First-principles data

H_i near the SiO₂/4H-SiC(11̄00) interface, 0.1 Å into the 4H-SiC from interface 1, bonded to 1 O at charge +1, bonded to 1 O at charge -1 by TASK (remark: one site in one model; its depth differs with its charge; the same calculation in HSE06 missed its lab check) → transition level above valence band of 4H-SiC (+1/0) 1.43 eV